DFT results

PBE+D3(BJ) predicts that YBiTe$_2$ (P3m1, trigonal) (remark: doubtful) has a DOS within ~0.4 eV of E$_F$ of 0.493 states/eV per atom. PET-MAD-S 1.6 (machine-learned potential) predicts that InBNSb (P3m1, trigonal) (biaxially strained by +2.4% in the (0001) plane, cell otherwise fixed) has an energy relative to the unstrained structure of 13.92 meV atom⁻¹ and a ⟨σ$_∥$⟩ (tension positive) of 5.032 GPa.